Ba6Au2NS (space group P21/c, #14) by r2SCAN+rVV10 → electrons per atom (filled shells, Ba 5p) 6.0, band centre from the Fermi level (filled shells, Ba 5p) -14.04 eV, electrons per atom (filled shells, Au 5d) 9.8, band centre from the Fermi level (filled shells, Au 5d) -4.50 eV, electrons per atom (filled shells, N 2p) 4.8, band centre from the Fermi level (filled shells, N 2p) -1.66 eV
KScGeSe3 (space group P21/m, #11) by r2SCAN+rVV10 shifted to the HSE06 gap → refractive index at 589 nm (at 33° from a) 2.68, refractive index at 589 nm (at 53° from c) 3.01, refractive index at 589 nm (along b) 4.57